Crystal	Space group	System	Method	Remark	Conduction-band effective mass [m_0]
MoSSe	R3m, rhombohedral	-	optB88-vdW	-	0.73
ordered ZnS0.75Te0.125Se0.125	Pm, monoclinic	-	r²SCAN	-	0.18
RbK2I3	P-3m1, trigonal	-	HSE03	-	0.34
Mg2PbS3	P-3m1, trigonal	-	GGA-PBEsol	-	0.37
YTaIr2Sb2	Pmn21	-	GGA-PBEsol	-	0.69
ScBiSb2Se6	Cm	sheet, 2 layers	DFT-LDA	-	0.20
Be2C	Fm-3m	-	r²SCAN	-	0.29
ordered AlAs0.75Sb0.25	Pm, monoclinic	-	GGA-PBEsol	-	0.13
ordered K0.5Na0.5RuO3	C2/c, monoclinic	-	HISS	not the ground state; doubtful	3.97
Cs2CuBrCl6	I4/mmm, tetragonal	-	SG4	-	0.36
LaAuO	P4/nmm	-	r²SCAN+D3(BJ)-ATM	doubtful	0.32
InGaS3	Cmc21, orthorhombic	-	rev-vdW-DF2	-	0.19
PbGeI4	C2/m, monoclinic	atomically thin sheet, 4-layer slab	r²SCAN+rVV10	doubtful: the result may have an error that comes from the set-up or the analysis	0.26
ordered In0.375Ga0.125Al0.5Sb0.875As0.125	Pm, monoclinic	-	r²SCAN	-	0.05
TaIrZn2	F-43m, cubic	-	MGGAC	doubtful: the gap is so narrow that the bands may be inverted	0.76
Al4SeS3Te2	Cm	-	MS0	doubtful	0.55